Simulation summary

Crystal; Symmetry; Theory; Calculated energy gap [eV]
sodium gallium hydride; #216; r2SCAN+D4; 4.9